Within transition-state theory on ωB97M-V//r2SCAN+rVV10, (ethylcyclopentadienyl)(pyrrolyl)ruthenium adsorbed on amorphous SiO2 with 4.1 OH per nm² (1.45 nm² cell, gas at 10 Pa) (remark: not checked against measurements; one patch of a glass that a learned potential made; the slab has a lower form) is found to have a log10 of the equilibrium fractional coverage by the intact molecule, ignoring reactions (250 °C) of -1.1.
ZrCl4 adsorbed on bare W(110) (1.13 nm² cell, gas at 10 Pa) was studied in transition-state theory on optB88-vdW//r2SCAN+rVV10 (remark: not checked against measurements; the adsorbed molecule has a nearly broken bond), where its log10 of the equilibrium fractional coverage by the intact molecule, ignoring reactions (250 °C) equals 0.0.
Within transition-state theory on rev-vdW-DF2//r2SCAN+rVV10, (cyclopentadienyl)tris(dimethylamido)hafnium adsorbed on a full inhibitor layer of 1,2,4-triazole (bound by triazole → C2H3N3*; 3.8 per nm²) on bare Ru(0001) (1.57 nm² cell, gas at 10 Pa) (remark: not checked against measurements; with estimated vibrations) is found to have a log10 of the equilibrium fractional coverage by the intact molecule, ignoring reactions (250 °C) of -8.8.
3-hexyne adsorbed on amorphous Si3N4 with 4.3 NH2 and 4.3 NH per nm² (1.16 nm² cell, gas at 10 Pa) was studied in transition-state theory on HSE06-D3(BJ)//r2SCAN+rVV10 (remark: not checked against measurements; one patch of a glass that a learned potential made; the slab has a lower form), where its log10 of the equilibrium fractional coverage by the intact molecule, ignoring reactions (250 °C) equals -5.5.
Within transition-state theory on optB88-vdW//r2SCAN+rVV10, tricarbonyl(cycloheptatriene)molybdenum adsorbed on a full inhibitor layer of butanal (bound by butanal → C4H7O* + ½ H2; 5.9 per nm²), less one molecule per cell, on bare Mo(110) (1.54 nm² cell, gas at 10 Pa) (remark: not checked against measurements; with estimated vibrations) is found to have a log10 of the equilibrium fractional coverage by the intact molecule, ignoring reactions (250 °C) of -7.2.
Within transition-state theory on optB88-vdW//r2SCAN+rVV10, bis(tert-butylimido)bis(dimethylamido)molybdenum adsorbed on a full inhibitor layer of acetylacetone (enol) (bound by Hacac → C5H7O2* + ½ H2; 3.4 per nm²) on bare TiN(100) (1.78 nm² cell, gas at 10 Pa) (remark: not checked against measurements; its electronic state is in doubt; with estimated vibrations) is found to have a log10 of the equilibrium fractional coverage by the intact molecule, ignoring reactions (250 °C) of -6.6.
Within transition-state theory on rev-vdW-DF2//r2SCAN+rVV10, HfI4 adsorbed on non-crystalline Al2O3 with 7.2 surface OH groups per square nanometer (at a gas pressure of 10 Pa, in a 1.11 nm² simulation cell) (remark: not checked against measurements; includes a surface proton's move; one patch of a glass that a learned potential made; the slab has a lower form) is found to have a log10 of the equilibrium fractional coverage by the intact molecule, ignoring reactions (250 °C) of 0.0.
Tetrakis(dimethylamido)hafnium adsorbed on a full inhibitor layer of butylphosphonic acid (bound by BuPO3H2 → PC4H10O3* + ½ H2; 5.4 per nm²) on bare copper(111) (at a gas pressure of 10 Pa, in a 1.48 nm² simulation cell) was studied in transition-state theory on rev-vdW-DF2//r2SCAN+rVV10 (remark: not checked against measurements; with estimated vibrations), where its log10 of the equilibrium fractional coverage by the intact molecule, ignoring reactions (250 °C) equals -11.4.